First-principles data

At the DD-RSH-CAM level, H on S's site in 2H-MoS2 (P63/mmc) (remark: this charge state isn't settled) shows a distance from the H atom to its nearest neighbour, Mo (charge -2) of 1.98 Å and a displacement of the H atom from the lattice site (charge -2) of 0.66 Å. According to HSE06 ΔSCF on HSE06+D3(BJ) geometries, an O atom (bonded to 4 Hf at 2.06 to 2.44 Å; 4.2 Å from the defect's centre; 4.0 Å into the amorphous HfO2 from the interface) at an O vacancy (charge +2; 6.1 Å into the amorphous HfO2 from the interface) in a stack of single-layer MoS<sub>2</sub> with an amorphous HfO<sub>2</sub> overlayer (remark: atoms' shifts narrowly missed their lab check; one small model of the interface; includes a wider rearrangement of the stack) has a core-level O 1s binding-energy shift (relative to the same atom without the defect) of 0.89 eV. At the ωB97X-D3(BJ) level, gaseous Sn(OMe) (name: methoxotin) shows a zero-point energy of 1.117 eV, a lowest harmonic wavenumber of 116 cm-1 and a highest harmonic wavenumber of 3091 cm-1. According to transition-state theory on r2SCAN+rVV10, the reaction C2H2N3* + H* → triazole at a full inhibitor layer of 1,2,4-triazole (bound by triazole + OH* → C2H2N3* + H2O; 3.4 per nm²) on a-SiO<sub>2</sub> (4.1 OH/nm²) (surface cell area 1.45 nm²) (remark: this method missed its lab check on layers' densities and losses; a lower path may exist; one patch of a glass that a learned potential made; the products lie above the transition state; the slab has a lower form) has a Arrhenius activation energy of the forward reaction (250 °C) of 1.00 eV, a log10 of the prefactor of the forward reaction in s⁻¹ (250 °C) of 12.6 and a log10 of the rate constant of the forward reaction in s⁻¹ (250 °C) of 3.0. At the transition-state theory on PBEsol with r2SCAN+rVV10's prefactor level, a single tungsten adatom on tungsten (110) with nickel on a quarter of the top-layer lattice sites (remark: not checked against measurements; the added element's arrangement is assumed; the prefactor is assumed, and may be tenfold off) shows a rate per path of exchange with a surface atom (25 °C) of 6.1e-13 s⁻¹, a rate per path of exchange with a surface atom (100 °C) of 5.5e-08 s⁻¹, a rate per path of exchange with a surface atom (250 °C) of 0.024 s⁻¹ and a rate per path of exchange with a surface atom (400 °C) of 33 s⁻¹. At the DFT-r2SCAN level, a Zn atom (bonded to 5 O; to 4 O without the defect; 2.68 Å from the defect) at interstitial H (charge +1; as a hydroxyl; nearest metals Zn at 2.4 Å, Ga at 2.5 Å, Zn at 2.7 Å, Zn at 2.7 Å and Zn at 2.7 Å) in amorphous InGaZnO_x (In/Ga/Zn molar ratio 1/1/4) (remark: not checked against measurements; a learned potential made the glass; includes a lasting rearrangement of the glass; without the cell's charged background, about 0.2 eV higher per unit of positive charge; with the core hole its sign may differ) shows an initial-state Zn 1s binding-energy shift (relative to its element's mean in the defect-free film) of 0.22 eV and an initial-state Zn 1s binding-energy shift (relative to the same atom without the defect) of -0.15 eV. According to RPBE//rev-vdW-DF2, WAl<sub>5</sub>(0001) (P6<sub>3</sub>22) (outer planes as cut: Al3/Al2W/Al3/Al2W at depths of 0.0/2.2/4.4/6.6 Å) (remark: not checked against measurements) has a surface energy (at mid-range chemical potentials) of 1.12 J/m². As measured, ZrSi2 (Cmcm) has a work function of 3.95 eV. At the r2SCAN+rVV10//rev-vdW-DF2 level, ZrSi<sub>2</sub>(1 1 0) (Cmcm) (outer planes as cut: Zr/Zr/Si/Si at depths of 0.0/0.8/1.3/2.0 Å, axes: 3.7 × 14.8 × 3.7 Å) (remark: not checked against measurements) shows a work function of 3.51 eV. According to PBE0-D4//rev-vdW-DF2, solid Ru(C5H4Me)(CO)2Cl (P21/c molecular crystal with 4 formula units in the primitive unit cell) (remark: the same calculation in rev-vdW-DF2 missed its lab check on differences between like compounds; melting and decomposition are ignored; this method overstates metal-organics' vapor pressures, on average over tenfold) has a log10 of the vapor pressure in Pa (25 °C) of -0.7, a log10 of the vapor pressure in Pa (50 °C) of 0.5, a log10 of the vapor pressure in Pa (100 °C) of 2.5, a log10 of the vapor pressure in Pa (150 °C) of 4.0 and a sublimation temperature at a vapor pressure of 1 Torr of 362 K. According to LAK on r2SCAN geometries, an O atom (neighbours Ga at 1.86 Å (which has 4 O), Ga at 1.92 Å (3 O), Ga at 1.92 Å (4 O); 2.67 Å from the defect) at an O vacancy (charge +1; the missing O was bonded to 1 In and 2 Ga; nearest metals In at 1.4 Å, Ga at 1.8 Å, Ga at 3.2 Å, Ga at 3.3 Å and Ga at 3.4 Å) in amorphous InGaZnO_x (In/Ga/Zn molar ratio 1/4/1) (remark: a learned potential made the glass; this form is never the stable one in HSE06) has a net s spin on the atom (in its PAW sphere) of 0.006 electrons and a net p spin on the atom (in its PAW sphere) of 0.058 electrons. According to HISS, the N-for-O substitution in amorphous In-Zn oxide with 1 In to every 5 Zn (in place of an O atom that was bonded to four Zn atoms at 1.94, 1.96, 1.96 and 2.03 Å) (remark: a learned potential made the glass; not checked against measurements, and a related check on crystals missed; one site in one model) has a reaction energy of filling the O vacancy (negative if favourable) (from ½N2, charge 0 when empty and -1 when filled, Fermi level at the conduction band minimum) of -0.17 eV and a reaction energy of filling the O vacancy (negative if favourable) (from ½N2, charge +2 when empty and -1 when filled, Fermi level at the conduction band minimum) of -1.14 eV. According to rev-vdW-DF2, AlCl on Rh(111) (supercell area of 1.01 nm²) (remark: lies above a mixture of thinner and denser layers in rev-vdW-DF2) has a work function (3.0 per nm²) of 6.07 eV, a mean Bader charge per adsorbate (3.0 per nm²) of 1.16 e, a work function (4.0 per nm²) of 6.17 eV, a mean Bader charge per adsorbate (4.0 per nm²) of 1.18 e, a work function (5.0 per nm²) of 6.22 eV and a mean Bader charge per adsorbate (5.0 per nm²) of 1.18 e. According to DFT-r2SCAN, an In atom (bonded to 6 O; 3.60 Å from the defect) at interstitial H (charge -1; as H on metal; nearest metals In at 1.9 Å, In at 2.1 Å, In at 2.9 Å, In at 3.0 Å and Zn at 3.4 Å) in amorphous InGaZnO_x (In/Ga/Zn molar ratio 4/1/1) (remark: such values missed their lab check, which had only other elements; a learned potential made the glass; usually not the lowest form at this charge; the sign means little, as η is near 1) has a quadrupole coupling C_Q of ¹¹⁵In of -241 MHz and a field-gradient asymmetry η of 0.98. According to HSE06 on r2SCAN geometries, an O atom (bonded to 1 In and 3 Zn at 1.94 to 2.10 Å) in amorphous InGaZnO_x (In/Ga/Zn molar ratio 1/1/2) (defect-free, melt-quenched sample 1) (remark: such values missed their lab check; a learned potential made the glass) has a quadrupole coupling C_Q of ¹⁷O of 2.04 MHz. According to harmonic transition-state theory on optB88-vdW//rev-vdW-DF2, CH<sub>2</sub>C(O)CHCHC(CC)CC* + O* -> CH<sub>2</sub>C(O)CHCC(CC)CC* + OH* on Ru (10-11) (remark: the same calculation in rev-vdW-DF2 missed its lab check on barriers) has a log10 of the forward rate constant in s⁻¹ (200 °C, per site at unit coverages) of -7.8, a log10 of the forward rate constant in s⁻¹ (300 °C, per site at unit coverages) of -4.1, a log10 of the forward rate constant in s⁻¹ (400 °C, per site at unit coverages) of -1.5 and a log10 of the backward rate constant in s⁻¹ (300 °C, per site at unit coverages) of 1.3. At the harmonic transition-state theory on RPBE//rev-vdW-DF2 level, the reaction cyclo[CH2CH2CH2CHCH2CH2CHCH]* → cod* + H* on Si-terminated IrSi(011) (axes b < a < c) (cod: 1,5-cyclooctadiene) shows a log10 of the forward rate constant in s⁻¹ (200 °C) of 1.8, a log10 of the forward rate constant in s⁻¹ (300 °C) of 3.8, a log10 of the forward rate constant in s⁻¹ (400 °C) of 5.2 and a log10 of the backward rate constant in s⁻¹ (300 °C, per site at unit coverages) of 8.9.